Calculated properties

bare AlN (10-10) substrate, C atom (bonded to 3 H and Pt; C-Pt 2.07 Å) of adsorbed Pt(MeCp)Me3 (with a ligand detached from its metal), coverage 1.08 per nm²; r²SCAN ΔSCF on r²SCAN+rVV10 geometries (remark: not checked against measurements; partly dissociated, with a bond stretched by over 18%); core-level C 1s binding-energy shift (relative to C bonded to 3 H and Pt in gaseous Pt(MeCp)Me3) 0.71 eV; initial-state part of the C 1s shift (relative to C bonded to 3 H and Pt in gaseous Pt(MeCp)Me3) 2.16 eV; final-state (screening) part of the C 1s shift (relative to C bonded to 3 H and Pt in gaseous Pt(MeCp)Me3) -1.45 eV
the aqueous oxidation of the Si-Si bond of SiH3-SiH3 (a cluster model of silicon) by HO2⁻, 4 further explicit waters, etchant at 1 mol/L, multistep oxidation; ωB97M-V/C-PCM//B3LYP-D4 (remark: this method missed its lab check); free energy of the pre-reaction complex with respect to the isolated reactants at 25 °C 20.2 kJ/mol; activation free energy from the separated reactants to the first transition state (Si–O bond formation) at 25 °C 24.4 kJ/mol; Gibbs free energy of the intermediate (adduct) relative to the separated reactants at 25 °C 13.5 kJ/mol; relative Gibbs energy of TS2 at 25 °C (forming Si-O, breaking Si-Si and O-O, transferring H, separated reactants = 0) 50.8 kJ/mol; relative Gibbs energy of the post-reaction complex (25 °C, separated reactants as zero) -512.4 kJ/mol
gaseous W(NtBu)(NMe2)2, name: (tert-butylimido)bis(dimethylamido)tungsten; binary-encounter-Bethe (BEB) theory on G0W0 levels//ωB97X-D3(BJ) (remark: not checked against measurements); electron collisional ionisation rate coefficient in a Maxwellian plasma with kT_e = 2 eV 3.6e-15 m³/s; electron collisional ionisation rate coefficient in a Maxwellian plasma with kT_e = 3 eV 1.6e-14 m³/s; electron collisional ionisation rate coefficient in a Maxwellian plasma with kT_e = 5 eV 7.3e-14 m³/s; electron collisional ionisation rate coefficient in a Maxwellian plasma with kT_e = 10 eV 3.1e-13 m³/s
ZnSe (zinc selenide), Au-on-Zn substitution (AuZn), net spin 1 μB at charge 0 and 0 μB at charge -1; HISS (remark: this method missed its lab check); (-/0) acceptor level above the valence band 0.83 eV; (-/0) acceptor level below the conduction band 2.03 eV [observed: ZnSe (F-43m): defect level above the valence band 0.55 eV (for Au, acceptor, approximate value, photoluminescence)]